Calculated properties

formula  system  method  remark  adsorption energy difference from the bare surface (positive if weaker) [eV]
HCOO adsorbed on Mo(110) precovered with 1.1 PhMe per nm²  1.75 nm² surface supercell  rev-vdW-DF2  this method missed its lab check on clean surfaces; the clean surface's cell may differ in width  -0.05